formula, space group, case, method, result
BaLa3Y2ScHfO12, #2, (21-2) face, DFT-r2SCAN, γ_surf 1.14 J/m²
MgFe9Ga2, P-3m1, -, DFT-r2SCAN, magnetization M 1.87 μ_B/atom
Al2GeSiTe6, #148, -, r2SCAN+rVV10, density ρ 5.23 g/cm³; ΔE vs. competing phases -3 meV/atom; crystal binding energy relative to isolated atoms 3.45 eV atom⁻¹
vanadium chromium gallium nitride V7CrGa4N4, #186, -, DFT-PBEsol, site magnetic moment (max.) 0.67 μB; magnetisation μ_0M 0.08 T; Fermi-level spin polarization magnitude 12 %; energy of the lowest non-ferromagnetic order relative to the ferromagnetic state 5 meV per magnetic atom
lanthanum magnesium titanium nitride LaMgTiN3, #63, -, DFT-r2SCAN, V/N 12.8 Å³ per atom
Ca2Fe3RhAs4, P42/mcm, -, DFT-r2SCAN, V/N 18.3 Å³ per atom
radium tin tungsten oxide RaSnWO6, #194, -, DFT-r2SCAN, calculated energy band gap 2.50 eV
scandium manganese silicide Sc2Mn3Si, #194, "j: 0.73, double counting: fixed, bands: r2scan, kelvin: 600", r2SCAN+DMFT at 600 K with J = 0.73 eV and a fixed double counting, magnetic-ion contribution to the states at the poorer edge of the DMFT gap (0 if there is no gap or a wide band sets it) 0.00 %